Computed values

CsNi(CN)2Br [#139] | r2SCAN | Cs phonon band center: 46 cm-1 | Ni phonon band center: 225 cm-1 | C phonon band center: 714 cm-1 | N phonon band center: 574 cm-1 | Br phonon band center: 93 cm-1
o-MgB12C2 | r2SCAN | Mg phonon band center: 224 cm-1 | B phonon band center: 754 cm-1 | C phonon band center: 733 cm-1
Sr6Bi3O2 [I4/mmm] | r2SCAN+rVV10 | Sr phonon band center: 113 cm-1 | Bi phonon band center: 68 cm-1 | O phonon band center: 287 cm-1
Sr2BiGaSe5 [#36] | r2SCAN+rVV10 | Sr phonon band center: 104 cm-1 | Bi phonon band center: 82 cm-1 | Ga phonon band center: 171 cm-1 | Se phonon band center: 130 cm-1
Al2CS [P-4m2] | r2SCAN | Al phonon band center: 346 cm-1 | C phonon band center: 613 cm-1 | S phonon band center: 295 cm-1
RbGd3F10 [#186] | r2SCAN | Rb phonon band center: 74 cm-1 | Gd phonon band center: 149 cm-1 | F phonon band center: 270 cm-1
monoclinic stannous fluoride | r2SCAN | Sn phonon band center: 119 cm-1 | F phonon band center: 223 cm-1
LaMg3As3 [#148] | r2SCAN+rVV10 | La phonon band center: 104 cm-1 | Mg phonon band center: 236 cm-1 | As phonon band center: 148 cm-1
SrZrTeO6 [#163] | r2SCAN | Sr phonon band center: 124 cm-1 | Zr phonon band center: 220 cm-1 | Te phonon band center: 253 cm-1 | O phonon band center: 447 cm-1
MnVO4 [Imma] | r2SCAN+U | Mn phonon band center: 270 cm-1 | V phonon band center: 354 cm-1 | O phonon band center: 457 cm-1
vacancy-ordered double perovskite rubidium hexachloropalladate | r2SCAN+rVV10 | Rb phonon band center: 71 cm-1 | Pd phonon band center: 208 cm-1 | Cl phonon band center: 176 cm-1
belovite-type NaSr3Gd(PO4)3F | r2SCAN | Na phonon band center: 169 cm-1 | Sr phonon band center: 140 cm-1 | Gd phonon band center: 134 cm-1 | P phonon band center: 646 cm-1 | O phonon band center: 490 cm-1 | F phonon band center: 240 cm-1
Ba3Al2P4 [#15] | r2SCAN+rVV10 | Ba phonon band center: 82 cm-1 | Al phonon band center: 286 cm-1 | P phonon band center: 237 cm-1
BaSr2In6O12 [#174] | r2SCAN | Ba phonon band center: 96 cm-1 | Sr phonon band center: 163 cm-1 | In phonon band center: 171 cm-1 | O phonon band center: 389 cm-1
Ag2GeTeO6 [#146] | r2SCAN | Ag phonon band center: 80 cm-1 | Ge phonon band center: 272 cm-1 | Te phonon band center: 250 cm-1 | O phonon band center: 463 cm-1
Ca3C3Se [#1] | r2SCAN | Ca phonon band center: 185 cm-1 | C phonon band center: 612 cm-1 | Se phonon band center: 133 cm-1
Sc8N5 [#166] | r2SCAN | Sc phonon band center: 254 cm-1 | N phonon band center: 458 cm-1
RbNdSe2 [R-3m] | r2SCAN+rVV10 | Rb phonon band center: 81 cm-1 | Nd phonon band center: 106 cm-1 | Se phonon band center: 126 cm-1
CaSc2TiO6 [#146] | r2SCAN | Ca phonon band center: 234 cm-1 | Sc phonon band center: 282 cm-1 | Ti phonon band center: 306 cm-1 | O phonon band center: 421 cm-1
KGaP4O12 [#12] | r2SCAN | K phonon band center: 107 cm-1 | Ga phonon band center: 234 cm-1 | P phonon band center: 645 cm-1 | O phonon band center: 537 cm-1
BaAs2O6 [C2/c] | r2SCAN | Ba phonon band center: 97 cm-1 | As phonon band center: 312 cm-1 | O phonon band center: 477 cm-1
AgTeF6 [#225] | r2SCAN | phonon band center: 193 cm-1 | Debye temperature θD from the average phonon frequency: 371 K | widest phononic band gap: 25 cm-1 | ZPE: 35.9 meV/atom | specific heat cv at 298 K: 0.517 J/g·K
CsEr6CI12 [R-3] | r2SCAN+rVV10 | phonon band center: 97 cm-1 | Debye temperature θD from the average phonon frequency: 185 K | widest phononic band gap: 97 cm-1 | ZPE: 18.0 meV/atom | specific heat cv at 298 K: 0.182 J/g·K
SrCa2O3 [P-3m1] | r2SCAN | Sr phonon band center: 156 cm-1 | Ca phonon band center: 228 cm-1 | O phonon band center: 331 cm-1